Calculations on intermetallic Ba$_{2}$Mg$_{17}$ (R$\bar{3}$m) (partner: Mg(0001)) with a learned potential, on a structure that it relaxed and DFT didn't yield a work of adhesion to Mg(0001) from a machine-learning potential (structure relaxed with the potential, not with DFT) of 1.17 J/m^2.